Calculated properties

Within PBEsol on HSE06 geometries, the V_Al–Cl_O complex in alpha-aluminum(III) oxide (space group R3̄c) (charge +1, spin 1/2, about C1 symmetry, nucleus: Cl with 1 O at 1.67 Å and 2 Al at 2.55 to 2.57 Å, part of the defect, 2.26 Å from the atom with the most spin) (remark: the ground state is unsure; the isotropic part lacks core polarization; in a test radical the isotropic part was over 25% off the all-electron value) is found to have an isotropic part of the ³⁵Cl hyperfine interaction of 75.0 MHz and an anisotropic HFCC b for ³⁵Cl (A∥ = a_iso + 2b) of 40.2 MHz.
Cl on C's site in C (space group Fd-3m) (charge -1, spin 1, about C2v symmetry, nucleus: Cl with 4 C at 1.73 to 2.08 Å, part of the defect, 2.08 Å from the atom with the most spin) was studied in DD-PBE0 on HSE06 geometries (remark: the isotropic part lacks core polarization), where its isotropic part of the ³⁵Cl hyperfine interaction equals 250 MHz and its anisotropic HFCC b for ³⁵Cl (A∥ = a_iso + 2b) equals -17.4 MHz.
Cl on Si's site in diamond cubic Si (space group Fd-3m) (charge +2, spin 1/2, about C2v symmetry, nucleus: Cl with 2 Si at 2.39 to 2.47 Å, part of the defect, 2.97 Å from the atom with the most spin) was studied in r2SCAN on HSE06 geometries (remark: the isotropic part lacks core polarization; in a test radical the isotropic part was over 25% off the all-electron value), where its isotropic part of the ³⁵Cl hyperfine interaction equals 249 MHz and its anisotropic HFCC b for ³⁵Cl (A∥ = a_iso + 2b) equals -1.60 MHz.
Within DD-PBE0 on HSE06 geometries, the point defect Cl_N in AlN (aluminium nitride) (charge +1, spin 1/2, about Cs symmetry, nucleus: Cl with 4 Al at 2.28 to 2.46 Å, part of the defect, 2.46 Å from the atom with the most spin) (remark: the isotropic part lacks core polarization) is found to have an isotropic part of the ³⁵Cl hyperfine interaction of -0.46 MHz and an anisotropic HFCC b for ³⁵Cl (A∥ = a_iso + 2b) of 0.16 MHz.